C (Fd-3m), La on C's site, charge +1 by hybrid DFT (HSE06) (remark: from a small supercell, whose images affect the defect strongly) -> distance from La to C (the nearest C) 1.87 Å, stretching force constant between La and C (the nearest C) 27.8 eV/Å², distance from La to C (the 2nd to 4th nearest C) 2.02 Å, stretching force constant between La and C (the 2nd to 4th nearest C) 23.3 eV/Å²
4H-SiC, La replacing Si, polytype 4H, cubic (k) Si lattice site, charge state q = -1 by hybrid DFT (HSE06) (remark: from a small supercell, whose images affect the defect strongly) -> distance from La to C (the 3 nearest C) 2.28 Å, stretching force constant between La and C (the 3 nearest C) 11.4 eV/Å², distance from La to C (the 4th nearest C) 2.32 Å, stretching force constant between La and C (the 4th nearest C) 9.8 eV/Å²